TaAgAl in Imma / EAM (force field) / cell volume per atom 17 Å3/atom
2H-WTe2, uniaxial strain ∥ [0001]: +2%, transverse dimensions constant / HSE06 / calculated minimum direct band gap 1.360 eV
defect chalcopyrite MnGa2S4, under biaxial strain of +1.5% in the (001) plane / PBEsol / largest local magnetic moment (spin contribution) 4.121 Bohr magnetons / ΔE vs. the undeformed cell 1.427 meV atom⁻¹ / mean in-plane normal stress in the tension-positive convention 0.714 GPa
TaRuFe4 in F-43m / r2SCAN / D(E) averaged from about 0.2 eV below to about 0.2 eV above E_F 0.802 states/eV per atom / spin polarization P close to the Fermi level -37.81 % / largest local magnetic moment (spin contribution) 2.699 Bohr magnetons